Simulation summary

r²SCAN gives rhombohedral ordered SnS0.5Se0.5 (R-3m, no. 166) (remark: doubtful: it includes the strain energy of another functional's geometry) a ΔEf of -0.40 eV per atom.
MACE-MPA-0 (machine-learned potential) gives Co2RuSi (Fm-3m) a ΔEf of 0.00 eV per atom.
LDA gives tetragonal AgAl4Pd (P4/mmm, no. 123) (remark: doubtful: it includes the strain energy of another functional's geometry) a ΔEf of -0.18 eV per atom.
PBEsol predicts that hexagonal C2Cr4SiZn (P-6m2, no. 187) has a ΔEf of -0.17 eV per atom.
PBE predicts that tetragonal Ni5SnZn4 (P4/mmm, no. 123) has a ΔEf of -0.18 eV per atom.
r²SCAN gives cubic KPb2 (Fd-3m, no. 227) a ΔEf of -0.24 eV per atom.
r²SCAN gives hexagonal AsTe (P63/mmc, no. 194) (started as wurtzite) a ΔEf of 0.34 eV per atom.
PET-MAD-S 1.6 (machine-learned potential) gives orthorhombic AlB3N3Sb (Pmm2, no. 25) (remark: doubtful: it includes the strain energy of another functional's geometry) a ΔEf of -0.24 eV per atom.
PBE gives hexagonal MgNi4PbSi2 (P-6m2, no. 187) (remark: doubtful: it includes the strain energy of another functional's geometry) a ΔEf of -0.27 eV per atom.
PBEsol predicts that hexagonal Co4MoTa (P-6m2, no. 187) has a ΔEf of -0.15 eV per atom.
PBEsol gives trigonal Ag2Au3Cu2Sn2 (P3m1, no. 156) a ΔEf of -0.02 eV per atom.
PBEsol predicts that CdAg2Sn (Fm-3m) has a ΔEf of 0.04 eV per atom.
LAK predicts that tetragonal ordered PbHf0.5Zr0.5O3 (P4/mmm, no. 123) (remark: doubtful: it includes the strain energy of another functional's geometry) has a ΔEf of -2.83 eV per atom.
PW91 gives hexagonal MgNb2 (P63/mmc, no. 194) a ΔEf of 0.32 eV per atom.
PBEsol predicts that orthorhombic Co2PtRuSi8 (Pmm2, no. 25) (remark: doubtful: it includes the strain energy of another functional's geometry) has a ΔEf of -0.50 eV per atom.
revTPSS predicts that tetragonal Co4Mn5Pt (P4/mmm, no. 123) (remark: doubtful: it includes the strain energy of another functional's geometry) has a ΔEf of -0.12 eV per atom.